Computed values

r²SCAN+rVV10 predicts that FE PbTiO3 (tetragonal, P4mm, (001) orientation) between the Ir-terminated faces of two IrAl(001) electrodes shorted together (16 cation planes thick, ending in TiO2 below and PbO above, CsCl-type IrAl strained to fit the film, abrupt single-domain model, polarized toward the top interface, planes counted from the interface that the polarization points away from) (remark: not checked against measurements; the electrode is strained by up to 8.3%) has a local cation–anion polar displacement normal to the interface at cation plane 1 of 0.32 angstrom, a local cation–anion polar displacement normal to the interface at cation plane 2 of 0.45 angstrom, a local cation–anion polar displacement normal to the interface at cation plane 3 of 0.34 angstrom, a local cation–anion polar displacement normal to the interface at cation plane 4 of 0.47 angstrom, a local cation–anion polar displacement normal to the interface at cation plane 5 of 0.34 angstrom and a local cation–anion polar displacement normal to the interface at cation plane 6 of 0.48 angstrom. r²SCAN+rVV10 predicts that a tetragonal PbZr0.5Ti0.5O3(001) film (space group P4mm) between two short-circuited IrO2-terminated SrIrO3(001) electrodes (17 cation planes thick, ending in PbO, ordered alloy, cubic perovskite SrIrO3 strained to fit the film, abrupt single-domain model, planes counted from the interface that the polarization points away from) (remark: not checked against measurements) has a local cation–anion polar displacement normal to the interface at cation plane 1 of 0.37 angstrom, a local cation–anion polar displacement normal to the interface at cation plane 2 of 0.31 angstrom, a local cation–anion polar displacement normal to the interface at cation plane 3 of 0.42 angstrom, a local cation–anion polar displacement normal to the interface at cation plane 4 of 0.32 angstrom, a local cation–anion polar displacement normal to the interface at cation plane 5 of 0.43 angstrom and a local cation–anion polar displacement normal to the interface at cation plane 6 of 0.32 angstrom. r²SCAN+rVV10 predicts that the short-circuited Pt/BaTiO3/Pt heterostructure (tetragonal P4mm film, all layers (001)-oriented) (9 cation planes thick, ending in BaO, fcc Pt strained to fit the film, abrupt single-domain model, planes counted from the interface that the polarization points away from) (remark: not checked against measurements) has a local cation–anion polar displacement normal to the interface at cation plane 1 of 0.38 angstrom, a local cation–anion polar displacement normal to the interface at cation plane 2 of 0.15 angstrom, a local cation–anion polar displacement normal to the interface at cation plane 3 of 0.17 angstrom, a local cation–anion polar displacement normal to the interface at cation plane 4 of 0.17 angstrom, a local cation–anion polar displacement normal to the interface at cation plane 5 of 0.16 angstrom and a local cation–anion polar displacement normal to the interface at cation plane 6 of 0.17 angstrom. r²SCAN+rVV10 predicts that a short-circuited metal-insulator-metal stack (metal: Au(111), insulator: wurtzite Al0.67Sc0.33N(0001)) (8 cation layers thick, ordered alloy with zigzag minority-cation chains, fcc Au strained to match the film, abrupt interfaces, single domain, layers numbered from the interface the polarization points away from) (remark: not checked against measurements; an electrode reconstructed) has a local cation–anion polar displacement normal to the interface at cation plane 1 of 0.42 angstrom, a local cation–anion polar displacement normal to the interface at cation plane 2 of 0.47 angstrom, a local cation–anion polar displacement normal to the interface at cation plane 3 of 0.47 angstrom, a local cation–anion polar displacement normal to the interface at cation plane 4 of 0.47 angstrom, a local cation–anion polar displacement normal to the interface at cation plane 5 of 0.47 angstrom and a local cation–anion polar displacement normal to the interface at cation plane 6 of 0.47 angstrom.